Task: estimate the r²SCAN result for Co on Sc's site in L12 Al3Sc [Pm-3m] (remark: not checked against measurements).
Answer: maximum ∂E_form/∂ε over orientations, uniaxial tension along [100] with lateral relaxation 49 meV/%